Simulation summary

1. 9R-ZnS (R3m), (11-20) surface, 3.8 Å film: r2SCAN electron affinity 3.0 eV [experiment: ZnS (cubic, F-43m): electron affinity 3.9 eV (298 K)]
2. HfZrO4 (Pmmn), (010) surface, 3.6 Å film: PBE electron affinity 2.4 eV
3. Cl1 Hf2 P1 S2 (Pm), two-dimensional crystal, 4-layer: r2SCAN (remark: doubtful) electron affinity 5.3 eV
4. Mg5 O6 Zn1 (Cmmm), (010) facet, 6.3 Å slab: HSE06 electron affinity 1.7 eV